Simulation summary

Task: estimate the ωB97X-D3(BJ) result for gaseous SnF4(OMe2)⁺ (doublet, in loosely held pieces, cation of: (dimethyl ether)tetrafluorotin).
Answer: net Hirshfeld charge on the Sn atom 1.01 e, min. signed Hirshfeld charge on one F atom -0.24 e, maximum Hirshfeld atomic charge q_max(F) -0.21 e, Hirshfeld Nα − Nβ for the Sn atom 0.00 and per-atom F Hirshfeld spin population 0.00

Q: What does ωB97X-D3(BJ) give for gaseous SnMe3(NMe2)⁻ (doublet, anion of: (dimethylamido)trimethyltin) (remark: the ion is at best metastable)?
A: The net Hirshfeld charge on the Sn atom is 0.26 e, the least positive Hirshfeld charge on one methyl ligand is -0.31 e, the most positive sum of stockholder (Hirshfeld) atomic charges over one methyl ligand is -0.26 e, the q_Hirshfeld(NMe2) is -0.44 e, the Hirshfeld Nα − Nβ for the Sn atom is 0.49 and the lowest methyl ligand spin population (Hirshfeld) is 0.01.